First-principles data

formula & system & theory & remark & result \\
\hline
one additional B atom incorporated in an amorphous Ti$_{60}$Ni$_{40}$ matrix & in one cell, at the most stable site, with nearby atoms Ni 1.97, Ni 2.08, Ni 2.13, Ti 2.25, Ti 2.30, Ti 2.31, Ti 2.36, Ti 2.43 Å away, without zero-point energy & r2SCAN & not checked against measurements; a learned potential made the glass & E$_{sol}$ per atom at the most stable site, α-rhombohedral B reference -1.14 eV \\
one additional O atom incorporated in an amorphous Ru$_{50}$Zr$_{50}$ matrix & in one cell, at the most stable site, with nearby atoms Zr 2.18, Zr 2.18, Zr 2.22, Ru 2.23, Zr 2.33, Zr 2.60 Å away, without zero-point energy & r2SCAN & not checked against measurements; a learned potential made the glass & E$_{sol}$ (most stable site, per atom, vs. triplet O$_2$ gas) -4.82 eV \\
one additional Cl atom incorporated in an amorphous W$_2$C matrix & in one cell, at the most stable site, with nearby atoms W 2.38, W 2.44, W 2.47, W 2.82, W 3.04, W 3.04 Å away, without zero-point energy & r2SCAN & not checked against measurements; a most stable site has a host atom moved to another place, and a lower one may have been missed; a learned potential made the glass & solution energy per atom at the energetically most favourable site, relative to Cl$_2$(g) 1.72 eV \\
an extra F atom in amorphous Ti47N33O20 & in one cell, at the most stable site, with nearby atoms Ti 2.07, Ti 2.15, Ti 2.17 Å away, without zero-point energy & r2SCAN & not checked against measurements; the glass itself settled at a site, which makes this unsure; a most stable site has a host atom moved to another place, and a lower one may have been missed; a learned potential made the glass & solution energy per atom at the energetically most favourable site, relative to F$_2$(g) -5.07 eV \\
one additional Ar atom incorporated in an amorphous MoN matrix & mean over cells, without zero-point energy & PBEsol on rescaled r2SCAN geometries & not checked against measurements; the glass itself settled at a site, which makes this unsure; a most stable site has a host atom moved to another place, and a lower one may have been missed; a site's energy may be too low, if the glass itself settled; a learned potential made the glass & lowest solution energy per atom vs. Ar gas 3.40 eV \\
one additional N atom incorporated in an amorphous Ru$_{72}$B$_{28}$ matrix & in one cell, at the most stable site, with nearby atoms Ru 1.98, Ru 1.99, Ru 2.02, Ru 2.03, Ru 2.05 Å away, without zero-point energy & RPBE on rescaled r2SCAN geometries & not checked against measurements; a most stable site has a host atom moved to another place, and a lower one may have been missed; a learned potential made the glass & solution energy per atom at the energetically most favourable site, relative to N$_2$(g) 0.71 eV \\
one additional Cl atom incorporated in an amorphous Ta$_{50}$Si$_{20}$N$_{30}$ matrix & in one cell, at the most stable site, with nearby atoms Ta 2.46, Ta 2.50, Ta 2.51, Ta 2.57 Å away, without zero-point energy & RPBE on rescaled r2SCAN geometries & not checked against measurements; the glass itself settled at a site, which makes this unsure; a learned potential made the glass & solution energy per atom at the energetically most favourable site, relative to Cl$_2$(g) 0.29 eV \\
an extra O atom in amorphous W2N & in one cell, at the most stable site, with nearby atoms W 2.09, W 2.16, W 2.22, W 2.25 Å away, without zero-point energy & r2SCAN & not checked against measurements; a site's energy may be too low, if the glass itself settled; a cell of the glass isn't fully settled; a most stable site has a host atom moved to another place, and a lower one may have been missed; a learned potential made the glass & E$_{sol}$ (most stable site, per atom, vs. triplet O$_2$ gas) -3.74 eV \\
one additional F atom incorporated in an amorphous WSi$_2$ matrix & in one cell, at the most stable site, with nearby atoms Si 1.65, Si 2.71, Si 2.72 Å away, without zero-point energy & PBEsol on rescaled r2SCAN geometries & not checked against measurements; a most stable site has a host atom moved to another place, and a lower one may have been missed; a learned potential made the glass & solution energy per atom at the energetically most favourable site, relative to F$_2$(g) -3.13 eV \\
one additional C atom incorporated in an amorphous Ti$_{47}$N$_{33}$O$_{20}$ matrix & in one cell, at the most stable site, with nearby atoms Ti 2.04, Ti 2.11, Ti 2.12, Ti 2.18, Ti 2.21, Ti 2.24 Å away, without zero-point energy & PBEsol on rescaled r2SCAN geometries & not checked against measurements; a most stable site has a host atom moved to another place, and a lower one may have been missed; a learned potential made the glass & per-atom solution energy at the ground-state site, relative to diamond -0.79 eV \\
one additional F atom incorporated in an amorphous TiN matrix & mean over cells, without zero-point energy & r2SCAN & not checked against measurements; the glass itself settled at a site, which makes this unsure; a most stable site has a host atom moved to another place, and a lower one may have been missed; a cell of the glass isn't fully settled; a learned potential made the glass & solution energy per atom at the energetically most favourable site, relative to F$_2$(g) -5.08 eV \\
an extra S atom in amorphous Ta4N5 & mean over cells, without zero-point energy & RPBE on rescaled r2SCAN geometries & not checked against measurements; a most stable site has a host atom moved to another place, and a lower one may have been missed; a site's energy may be too low, if the glass itself settled; a learned potential made the glass & E$_{sol}$ (most stable site, per atom, vs. triplet S$_2$ gas) -1.38 eV \\